Computed values

## Au2 Ba1 O8 Sr4 (I4/mmm)
HSE06 results
remark: doubtful: two programs disagree under PBEsol
theoretical density: 7.149 g/cm³

## ScAl2In3N6 (P31m)
PBEsol results
theoretical density: 5.414 g/cm³
average nearest-neighbor distance: 1.984 angstrom
cell length a: 5.863 angstrom
length of lattice vector c: 5.433 angstrom
mean interatomic distance between aluminum and its 4 nearest neighbouring atoms: 1.935 angstrom
mean interatomic distance between scandium and its 4 nearest neighbouring atoms: 2.143 angstrom

## MgAg2SiTeS3 (Cm)
r2SCAN results
theoretical density: 4.320 g/cm³
average nearest-neighbor distance: 2.329 angstrom
cell length a: 8.142 angstrom
unit-cell edge length b: 7.835 angstrom
length of lattice vector c: 7.150 angstrom
conventional unit cell angle β: 124.0 deg

## RaSr2Cd6As6 (P-31m)
HSE06 results
theoretical density: 6.264 g/cm³
average nearest-neighbor distance: 2.819 angstrom
cell length a: 7.825 angstrom
length of lattice vector c: 7.625 angstrom
mean interatomic distance between radium and its 6 nearest neighbouring atoms: 3.300 angstrom
mean interatomic distance between strontium and its 6 nearest neighbouring atoms: 3.253 angstrom

## Ga2SbAs (Cmmm)
HSE06 results
theoretical density: 5.120 g/cm³
average nearest-neighbor distance: 2.516 angstrom
length of lattice vector c: 4.177 angstrom
mean interatomic distance between gallium and its 4 nearest neighbouring atoms: 2.566 angstrom

## Ta2NbVO10 (Pm)
HSE06 results
theoretical density: 4.684 g/cm³
average nearest-neighbor distance: 1.808 angstrom
cell length a: 5.639 angstrom
unit-cell edge length b: 6.557 angstrom
length of lattice vector c: 6.390 angstrom
conventional unit cell angle β: 92.73 deg

## Co2 Ga3 Sn1 (Fmm2)
r2SCAN results
theoretical density: 7.970 g/cm³
average nearest-neighbor distance: 2.479 angstrom
cell length a: 5.242 angstrom
unit-cell edge length b: 8.700 angstrom
length of lattice vector c: 8.147 angstrom
mean interatomic distance between tin and its 15 nearest neighbouring atoms: 3.034 angstrom

## ordered Cd0.75Hg0.25S (Pm)
PBEsol results
theoretical density: 5.533 g/cm³
average nearest-neighbor distance: 2.528 angstrom
cell length a: 7.157 angstrom
unit-cell edge length b: 4.142 angstrom
length of lattice vector c: 20.37 angstrom
conventional unit cell angle β: 96.71 deg

## ordered Ta0.875Nb0.125N (P-6m2)
r2SCAN results
theoretical density: 14.40 g/cm³
average nearest-neighbor distance: 2.204 angstrom
cell length a: 5.901 angstrom
length of lattice vector c: 5.626 angstrom
mean interatomic distance between niobium and its 6 nearest neighbouring atoms: 2.223 angstrom
mean interatomic distance between tantalum and its 6 nearest neighbouring atoms: 2.207 angstrom

## Se3 Te3 Ti1 Zr2 (Cm)
r2SCAN+rVV10 results
theoretical density: 5.725 g/cm³
average nearest-neighbor distance: 2.696 angstrom
cell length a: 14.63 angstrom
unit-cell edge length b: 3.811 angstrom
length of lattice vector c: 9.240 angstrom
conventional unit cell angle β: 106.9 deg

## Sc8Se6TeS5 (P2/m)
HSE06+D3 results
theoretical density: 3.890 g/cm³
average nearest-neighbor distance: 2.597 angstrom
cell length a: 6.646 angstrom
unit-cell edge length b: 3.828 angstrom
length of lattice vector c: 18.95 angstrom
conventional unit cell angle β: 96.82 deg

## Ag3 Au1 Ca4 Pb8 (I-42m)
r2SCAN results
theoretical density: 9.149 g/cm³
average nearest-neighbor distance: 3.108 angstrom
cell length a: 6.636 angstrom
length of lattice vector c: 19.27 angstrom
mean interatomic distance between silver and its 12 nearest neighbouring atoms: 3.172 angstrom
mean interatomic distance between gold and its 12 nearest neighbouring atoms: 3.161 angstrom

## Nb1 O4 Sc1 (Cmcm)
HSE06 results
theoretical density: 3.906 g/cm³
average nearest-neighbor distance: 1.872 angstrom
cell length a: 5.914 angstrom
unit-cell edge length b: 8.870 angstrom
length of lattice vector c: 6.543 angstrom
mean interatomic distance between niobium and its 4 nearest neighbouring atoms: 1.844 angstrom

## Ba1 In4 O8 Pb1 (P2/m)
r2SCAN results
theoretical density: 6.646 g/cm³
average nearest-neighbor distance: 2.126 angstrom
cell length a: 6.565 angstrom
unit-cell edge length b: 3.797 angstrom
length of lattice vector c: 9.586 angstrom
conventional unit cell angle β: 103.0 deg

## Cd2 Cu4 Hf1 S8 Sn1 (Amm2)
HSE06 results
theoretical density: 4.988 g/cm³
average nearest-neighbor distance: 2.378 angstrom
cell length a: 7.959 angstrom
unit-cell edge length b: 7.958 angstrom
length of lattice vector c: 10.86 angstrom
mean interatomic distance between tin and its 4 nearest neighbouring atoms: 2.415 angstrom

## Fe1 Ge2 Mn4 N2 V1 (I422)
r2SCAN results
remark: doubtful
theoretical density: 6.892 g/cm³
average nearest-neighbor distance: 2.095 angstrom
cell length a: 5.409 angstrom
length of lattice vector c: 8.231 angstrom
mean interatomic distance between iron and its 2 nearest neighbouring atoms: 2.051 angstrom
mean interatomic distance between vanadium and its 2 nearest neighbouring atoms: 2.065 angstrom

## Sn2GeSi2C (Cm)
r2SCAN results
theoretical density: 5.041 g/cm³
average nearest-neighbor distance: 2.230 angstrom
cell length a: 13.08 angstrom
unit-cell edge length b: 3.790 angstrom
length of lattice vector c: 5.543 angstrom
conventional unit cell angle β: 114.9 deg

## As3 Ga3 In3 P2 Sb1 (P1)
r2SCAN results
theoretical density: 5.202 g/cm³
average nearest-neighbor distance: 2.497 angstrom
cell length a: 5.878 angstrom
unit-cell edge length b: 5.929 angstrom
length of lattice vector c: 9.283 angstrom
mean interatomic distance between antimony and its 4 nearest neighbouring atoms: 2.682 angstrom

## Co2Pd2PtMn4 (C2/m)
PBEsol results
theoretical density: 10.56 g/cm³
cell length a: 10.67 angstrom
unit-cell edge length b: 3.836 angstrom
length of lattice vector c: 5.942 angstrom
conventional unit cell angle β: 105.4 deg
mean interatomic distance between palladium and its 12 nearest neighbouring atoms: 2.671 angstrom

## BSiGeP (P-4)
r2SCAN results
theoretical density: 3.710 g/cm³
average nearest-neighbor distance: 2.112 angstrom
cell length a: 5.046 angstrom
length of lattice vector c: 10.02 angstrom
mean interatomic distance between phosphorus and its 4 nearest neighbouring atoms: 2.329 angstrom

## S2 Sb6 Se4 Te3 (P-1)
HSE06+D3 results
theoretical density: 5.754 g/cm³
average nearest-neighbor distance: 2.682 angstrom
cell length a: 7.040 angstrom
unit-cell edge length b: 7.062 angstrom
length of lattice vector c: 10.22 angstrom
mean interatomic distance between antimony and its 6 nearest neighbouring atoms: 2.959 angstrom

## Ag7 Pt1 Zn1 (Imm2)
r2SCAN results
theoretical density: 11.28 g/cm³
average nearest-neighbor distance: 2.780 angstrom
cell length a: 4.086 angstrom
unit-cell edge length b: 8.591 angstrom
length of lattice vector c: 8.519 angstrom
mean interatomic distance between zinc and its 12 nearest neighbouring atoms: 2.848 angstrom

## O2 V1 (C2/m)
r2SCAN results
theoretical density: 4.481 g/cm³
average nearest-neighbor distance: 1.871 angstrom
cell length a: 13.93 angstrom
unit-cell edge length b: 2.831 angstrom
length of lattice vector c: 4.699 angstrom
conventional unit cell angle β: 95.44 deg
experiment: O2 V1 (P21/c): density 4.65 g/cm³

## ordered Ba0.5Ca0.5Mg2Au3 (I4/mmm)
r2SCAN results
theoretical density: 9.748 g/cm³
average nearest-neighbor distance: 2.902 angstrom
cell length a: 4.867 angstrom
length of lattice vector c: 20.95 angstrom
mean interatomic distance between calcium and its 14 nearest neighbouring atoms: 3.388 angstrom
mean interatomic distance between barium and its 14 nearest neighbouring atoms: 3.403 angstrom

## Al2 Ga1 Ni6 Y6 (Immm)
r2SCAN results
theoretical density: 6.020 g/cm³
average nearest-neighbor distance: 2.648 angstrom
cell length a: 5.365 angstrom
unit-cell edge length b: 8.294 angstrom
length of lattice vector c: 12.51 angstrom
mean interatomic distance between gallium and its 4 nearest neighbouring atoms: 2.546 angstrom

## ordered Zn0.125Hg0.875Se0.5Te0.5 (P3m1)
r2SCAN results
theoretical density: 7.523 g/cm³
average nearest-neighbor distance: 2.661 angstrom
cell length a: 8.925 angstrom
length of lattice vector c: 7.346 angstrom
mean interatomic distance between zinc and its 4 nearest neighbouring atoms: 2.564 angstrom
mean interatomic distance between mercury and its 4 nearest neighbouring atoms: 2.773 angstrom

## ordered Mg0.75Cd0.25IrRhAl (P-43m)
r2SCAN results
theoretical density: 10.82 g/cm³
average nearest-neighbor distance: 2.622 angstrom
cell length a: 6.093 angstrom
mean interatomic distance between magnesium and its 8 nearest neighbouring atoms: 2.628 angstrom
mean interatomic distance between cadmium and its 8 nearest neighbouring atoms: 2.671 angstrom

## Ir1 Rh1 V3 (Cmmm)
r2SCAN results
theoretical density: 10.94 g/cm³
average nearest-neighbor distance: 2.530 angstrom
cell length a: 4.158 angstrom
unit-cell edge length b: 15.76 angstrom
length of lattice vector c: 4.152 angstrom
mean interatomic distance between rhodium and its 4 nearest neighbouring atoms: 2.529 angstrom

## SrMgZnSb2O8 (P3)
HSE06 results
theoretical density: 4.040 g/cm³
average nearest-neighbor distance: 1.924 angstrom
cell length a: 5.674 angstrom
length of lattice vector c: 8.091 angstrom
mean interatomic distance between magnesium and its 4 nearest neighbouring atoms: 1.942 angstrom
mean interatomic distance between zinc and its 4 nearest neighbouring atoms: 1.958 angstrom

## C1 S1 Sc4 Se2 (I-4m2)
r2SCAN results
theoretical density: 4.401 g/cm³
average nearest-neighbor distance: 2.447 angstrom
cell length a: 5.235 angstrom
length of lattice vector c: 10.52 angstrom
mean interatomic distance between sulfur and its 6 nearest neighbouring atoms: 2.625 angstrom
mean interatomic distance between selenium and its 6 nearest neighbouring atoms: 2.715 angstrom

## ordered BeMg2Te1.5SeS0.5 (Cm)
HSE06 results
theoretical density: 3.712 g/cm³
average nearest-neighbor distance: 2.438 angstrom
cell length a: 21.84 angstrom
unit-cell edge length b: 4.150 angstrom
length of lattice vector c: 7.193 angstrom
conventional unit cell angle β: 109.2 deg

## Bi1 Sb3 Se1 Te5 (Imm2)
r2SCAN results
theoretical density: 6.759 g/cm³
average nearest-neighbor distance: 3.018 angstrom
cell length a: 4.312 angstrom
unit-cell edge length b: 6.346 angstrom
length of lattice vector c: 23.19 angstrom
mean interatomic distance between antimony and its 6 nearest neighbouring atoms: 3.153 angstrom